1. gas-phase reaction SnH3Et → SnH2Et + H: PBE0-D3(BJ) R(Sn-H_LG) in the reactant, LG = leaving group 1.713 angstrom, cumulative Wiberg-Mayer bond order of the leaving ligand to the remaining fragment 0.95, relaxed force constant of the cleaved bond, before cleavage 215 N/m, net Bader charge on the leaving group in the reactant -0.36 e, electronic dissociation energy to unrelaxed fragments 322 kJ/mol
2. gas-phase reaction SnH2F2 → SnHF2 + H: PBE0-D3(BJ) R(Sn-H_LG) in the reactant, LG = leaving group 1.695 angstrom, cumulative Wiberg-Mayer bond order of the leaving ligand to the remaining fragment 0.90, relaxed force constant of the cleaved bond, before cleavage 234 N/m, net Bader charge on the leaving group in the reactant -0.29 e, electronic dissociation energy to unrelaxed fragments 310 kJ/mol